According to r²SCAN+rVV10, the etch step (*O)SiF3 + CF4(g) → *OCF3 + SiF4(g) (CF4 breaking the last Si-O back bond; once the site has reacted with 2 HF) on α-cristobalite SiO2(101) with 4.9 single silanols per nm² (1.63 nm² cell) has a Si-F distance at the transition state (a bond that the reaction forms) of 1.67 Å, a O-C distance at the transition state (a bond that the reaction forms) of 2.59 Å, a F-C distance at the transition state (a bond that the reaction breaks) of 2.36 Å and a Si-O distance at the transition state (a bond that the reaction breaks) of 1.77 Å.